{"formula": "orthorhombic barium cerate (001)/trigonal tellurium(10-10)", "xc": "r2SCAN+rVV10", "W_sep [J/m²]": 0.62, "d_min (film–substrate) [Å]": 2.36, "interface dipole Δ [eV]": -1.00}
{"formula": "interface between gold(001) and niobium carbide (001)", "xc": "r2SCAN+rVV10", "W_sep [J/m²]": 2.00, "work of adhesion (capped at twice the metal surface energy) [J/m²]": 2.00, "wetting angle [deg]": 64, "interfacial distance [Å]": 2.36}
{"formula": "rhombohedral aluminum fluoride (11-20) contacted by orthorhombic Cu3Sn(001)", "xc": "r2SCAN+rVV10 with HSE06 band edges", "remark": "this method failed a lab check: a barrier's change between two metals on one substrate", "n-type SBH [eV]": 1.52, "p-type SBH [eV]": 9.23}
{"formula": "orthorhombic disilicon dinitride oxide (010) contacted by hexagonal lanthanum(0001)", "xc": "r2SCAN+rVV10 with HSE06 band edges", "remark": "this method failed a lab check: a barrier's change between two metals on one substrate", "n-type SBH [eV]": 3.01, "p-type SBH [eV]": 3.65}
{"formula": "Fd-3m MgAl2O4(110) on P-4m2 InGaAs2(112) [zincblende (110)]", "xc": "r2SCAN+rVV10 with HSE06 band edges", "valence-band edge of MgAl2O4 above that of InGaAs2 [eV]": -3.87, "conduction-band edge of MgAl2O4 above that of InGaAs2 [eV]": 2.84}
{"formula": "crystalline Mo3Mg on amorphous ZrO2 with 7 O/nm² between them", "xc": "r²SCAN", "remark": "a learned potential made the glass; this method failed its lab check", "WF_eff [eV]": 3.861}
{"formula": "interface between ruthenium(0001) and TiAl-terminated Ti3AlN(111)", "xc": "r2SCAN+rVV10", "interfacial distance [Å]": 2.07}
{"formula": "Tl(0001) on Na2O(111) (antifluorite structure)", "xc": "r2SCAN+rVV10 with HSE06 band edges", "n-type SBH [eV]": 1.61}
{"formula": "Pnma TiB(210) on P21/m MoTe2(001)", "xc": "r2SCAN+rVV10", "W_sep [J/m²]": 1.12, "d_min (film–substrate) [Å]": 2.47, "work function difference (TiB minus MoTe2) [eV]": -0.49}
{"formula": "interface between bismuth(0001) and yttrium disilicate (110)", "xc": "r2SCAN+rVV10", "interfacial distance [Å]": 2.65}
{"formula": "germanium(001)/a-GeO2 interface", "xc": "r2SCAN with dielectric-dependent hybrid r2SCAN band edges", "remark": "a learned potential made the glass; this method missed its lab check", "valence-band edge of Ge above that of GeO2 [eV]": 4.69, "CBM of GeO2 above the VBM of Ge [eV]": 2.60, "measured": "the interface of Ge with GeO2: valence band offset 3.8 eV (Ge's edge is the higher)"}
{"formula": "trigonal ThCu2P2(0001)/tetragonal zirconia(100)", "xc": "r2SCAN+rVV10", "W_sep [J/m²]": 1.15, "d_min (film–substrate) [Å]": 2.04, "interface dipole Δ [eV]": 0.94}
{"formula": "Fe(110) on B-ended TiB2(0001) (aluminium diboride structure)", "xc": "r2SCAN+rVV10", "W_sep [J/m²]": 5.39, "work of adhesion (capped at twice the metal surface energy) [J/m²]": 5.39, "wetting angle [deg]": 26, "interfacial distance [Å]": 1.74}
{"formula": "orthorhombic Nb3B4(001)/monoclinic indium tantalate (010)", "xc": "r2SCAN+rVV10", "remark": "this method failed a lab check: work of separation", "W_sep [J/m²]": 3.05}
{"formula": "tetragonal La2BiO2(101)/cubic calcium fluoride (110)", "xc": "r2SCAN+rVV10", "remark": "this method failed a lab check: work of separation", "W_sep [J/m²]": 0.58}
{"formula": "Hg0.3125Mg0.6875S/Hg0.125Mg0.875S, (110) orientation, at the in-plane lattice constant of GaAs", "xc": "HSE06 + SOC", "conduction-band edge of Hg0.125Mg0.875S above that of Hg0.3125Mg0.6875S [eV]": 0.451, "valence-band edge of Hg0.3125Mg0.6875S above that of Hg0.125Mg0.875S [eV]": 0.381, "calculated energy gap of Hg0.3125Mg0.6875S [eV]": 2.590, "calculated energy gap of Hg0.125Mg0.875S [eV]": 3.422}